1. wurtzite AlN in P63mc, Zn on Al's site next to Zr on Al's site, in its lowest form at each charge: r2SCAN meta-GGA (remark: not checked against measurements) P_min (q = 0), lowest principal value of the elastic dipole tensor P_ij (P > 0 for expansion) 11.8 eV, P_2 (q = 0), elastic dipole tensor eigenvalue with P_1 ≤ P_2 ≤ P_3 (positive for expansion) 17.5 eV, highest principal component of the elastic dipole tensor, P_max (charge state 0, positive for expansion of the host) 18.2 eV
2. amorphous InGaZnO4 (cooled at 270 K/ps), In atom (neighbours O at 2.06, 2.08, 2.12, 2.22, 2.41 and 2.44 Å; nearest metal Zn at 2.99 Å; 5.47 Å from the defect) at an O vacancy holding one H (charge 0; as H on metal; the missing O was bonded to 1 In, 1 Ga and 1 Zn; nearest metals Ga at 1.3 Å, Zn at 2.2 Å, In at 2.3 Å, In at 3.1 Å and Ga at 3.5 Å): LAK on r²SCAN geometries (remark: not checked against measurements; a learned potential made the glass; it may ionize in a larger cell; the isotropic part lacks core polarization; this form is never the stable one in HSE06) isotropic ¹¹⁵In HFCC 50.7 MHz, ¹¹⁵In A-tensor principal value (smallest by absolute value) 50.1 MHz, A_mid(¹¹⁵In) (hyperfine principal value of intermediate magnitude) 50.3 MHz, ¹¹⁵In A-tensor principal value (largest by absolute value) 51.6 MHz